Calculated properties

| compound | system | method | remark | log10 of the vapor pressure in Pa (0 °C) | log10 of the vapor pressure in Pa (25 °C) | log10 of the vapor pressure in Pa (50 °C) | log10 of the vapor pressure in Pa (100 °C) | sublimation temperature at a vapor pressure of 1 Torr [K] |
|---|---|---|---|---|---|---|---|---|
| solid Re(C5H4NO)(CO)4 (C5H4NO has SMILES [O-]C=C1C=CC=N1) | molecular crystal, sp. gr. P21/c, Z(primitive) = 4 | r2SCAN+rVV10//rev-vdW-DF2 | the same calculation in rev-vdW-DF2 missed its lab check on differences between like compounds; melting and decomposition are ignored; a free molecule wasn't fully relaxed | -2.0 | -0.5 | 0.8 | 2.9 | 353 |